## Ir2PtZn4 in Cmmm
r2SCAN meta-GGA results
avg. Bader charge (Ir): -0.76 e
avg. Bader charge (Pt): -0.69 e
avg. Bader charge (Zn): 0.55 e

## Sc₂MgCrC in P4/mmm
r2SCAN meta-GGA results
avg. Bader charge (Sc): 1.38 e
avg. Bader charge (Cr): -0.62 e
avg. Bader charge (C): -2.19 e

## BaGa₂Al in Pnma
r2SCAN meta-GGA results
avg. Bader charge (Ba): 1.20 e
avg. Bader charge (Ga): -0.92 e
avg. Bader charge (Al): 0.64 e

## BiFe(AsO4)2 in I-4m2
r2SCAN+U results
avg. Bader charge (Bi): 2.16 e
avg. Bader charge (Fe): 2.04 e
avg. Bader charge (As): 2.80 e
avg. Bader charge (O): -1.22 e

## Rh4Zn5Ge in C2/m
r2SCAN meta-GGA results
avg. Bader charge (Rh): -0.56 e
avg. Bader charge (Zn): 0.39 e
avg. Bader charge (Ge): 0.32 e

## SrCu₄S₃ in Cmcm
r2SCAN meta-GGA results
avg. Bader charge (Sr): 1.54 e
avg. Bader charge (Cu): 0.39 e
avg. Bader charge (S): -1.04 e

## C20H14Br2 in P21/c
r2SCAN+rVV10 results
avg. Bader charge (C): -0.02 e
avg. Bader charge (H): 0.05 e
avg. Bader charge (Br): -0.09 e

## MnPd₆Pt₂ in C2/m
r2SCAN meta-GGA results
avg. Bader charge (Mn): 1.04 e
avg. Bader charge (Pd): -0.04 e
avg. Bader charge (Pt): -0.39 e